PBE+D3 run on InGa5As6 in P1, neutral Ga vacancy (site 4 of 5), 24-atom cell, from the pure elements (remark: doubtful: it includes the strain energy of another functional's geometry) finished: formation energy E_f = 2.89 eV
GGA-PBE run on AgLaO₂ in P6₃/mmc, neutral La antisite on the Ag site (La_Ag), 32-atom cell, from the pure elements finished: formation energy E_f = -1.56 eV
PET-OMat-S (machine-learned potential) run on K5SnAs3 in P21/c, neutral As vacancy (6-fold site), 36-atom cell, from the pure elements finished: formation energy E_f = 1.47 eV
r²SCAN run on AlBMo MAB phase in Cmcm, neutral Al antisite on the B site (Al_B), 30-atom cell, from the pure elements finished: formation energy E_f = 2.74 eV
GGA-PBEsol run on Ta3NbSi4C8 in P3m1, neutral Ta vacancy (site 1 of 3), 48-atom cell, from the pure elements (remark: doubtful: it includes the strain energy of another functional's geometry) finished: formation energy E_f = 4.87 eV
r²SCAN run on Cl₂Mg in P4₂/mnm, neutral interstitial Mg (Mgᵢ), under -1% of biaxial strain in the (001) plane, 24-atom cell, Mg-rich (remark: doubtful: it includes the strain energy of another functional's geometry) finished: formation energy E_f = 3.23 eV
SevenNet-0+D3(BJ) (machine-learned potential) run on BiSbSe₃ in R3m, neutral Se monovacancy (V_Se) (next to 3 Sb), 35-atom cell, from the pure elements finished: formation energy E_f = 1.25 eV
rSCAN run on C15 Mo₂Zr in Fd3̄m, neutral Mo antisite on the Zr site (Mo_Zr), 24-atom cell, Zr-rich (remark: doubtful: it includes the strain energy of another functional's geometry) finished: formation energy E_f = 1.97 eV
GGA-PBEsol run on In3AlP3Sb in R3m, neutral P-on-Al antisite, 32-atom cell, from the pure elements (remark: doubtful: it includes the strain energy of another functional's geometry) finished: formation energy E_f = 2.24 eV
GGA-PBE run on ordered Ba₀.₅Sr₀.₅TiO₃ in R3m, neutral Ti monovacancy (V_Ti) (site 1 of 2), 30-atom cell, from the pure elements finished: formation energy E_f = 14.27 eV
r2SCAN+rVV10 run on CdZnSSe in Pmm2, neutral S vacancy, under +0.75% of biaxial strain in the (100) plane ({100} on the underlying tetragonal axes), 32-atom cell, from the pure elements finished: formation energy E_f = 3.30 eV
PBE+D3(BJ) run on ordered Ge₀.₇₅Si₀.₂₅O₂ in C2, neutral Ge monovacancy (V_Ge) (site 2 of 2), 24-atom cell, from the pure elements (remark: doubtful: it includes the strain energy of another functional's geometry) finished: formation energy E_f = 8.36 eV
GGA-PBE run on Al₃As₇Ga₄ in Cm, neutral Ga monovacancy (V_Ga) (site 3 of 4), 42-atom cell, from the pure elements (remark: doubtful: it includes the strain energy of another functional's geometry) finished: formation energy E_f = 3.05 eV
MACE-MPA-0 (machine-learned potential) run on CN₄Ti₂W₃ in P3m1, neutral Ti monovacancy (V_Ti) (site 1 of 2), 40-atom cell, from the pure elements finished: formation energy E_f = 2.42 eV
RPBE run on Li₁₆N₈Nb₂O in R3̄, neutral Cu interstitial (Cuᵢ), 27-atom cell, from the pure elements (remark: doubtful: it includes the strain energy of another functional's geometry) finished: formation energy E_f = 4.19 eV
SevenNet-0 (machine-learned potential) run on MgO₃Zn₂ in I4̄m2, neutral Zn monovacancy (V_Zn), 30-atom cell, from the pure elements finished: formation energy E_f = 5.56 eV
SevenNet-0 (machine-learned potential) run on MgPb3O4 in P4mm, neutral Pb vacancy (site 1 of 3), 32-atom cell, from the pure elements (remark: doubtful: it includes the strain energy of another functional's geometry) finished: formation energy E_f = 3.41 eV
PBE+D3(BJ) run on laitakarite (Bi4Se3) in R-3m, neutral Se vacancy (6-fold site), 28-atom cell, Se-rich (remark: doubtful) finished: formation energy E_f = 2.22 eV
MACE-MPA-0 (machine-learned potential) run on tetragonal AgGaS₂, neutral S monovacancy (V_S), 32-atom cell, from the pure elements finished: formation energy E_f = 2.31 eV
MACE-MPA-0 (machine-learned potential) run on Al₃Ga₂InN₆ in P3m1, neutral interstitial In (Inᵢ), 36-atom cell, from the pure elements finished: formation energy E_f = 6.17 eV
GGA-PBE run on PtSiZr in Pnma, neutral N interstitial (Nᵢ), 24-atom cell, from the pure elements finished: formation energy E_f = 0.50 eV
MACE-MPA-0 (machine-learned potential) run on Hg2Zn3S5 in P1, neutral H interstitial, 30-atom cell, from the pure elements finished: formation energy E_f = 0.76 eV
GGA-PBE run on AlAsGaN in R3m, neutral N monovacancy (V_N), 28-atom cell, from the pure elements finished: formation energy E_f = 0.51 eV
GGA-PBEsol run on ordered In₀.₁₂₅Ga₀.₇₅Al₀.₁₂₅N in P4̄2m, neutral Ga monovacancy (V_Ga) (site 1 of 3), 32-atom cell, from the pure elements (remark: doubtful: it includes the strain energy of another functional's geometry) finished: formation energy E_f = 7.53 eV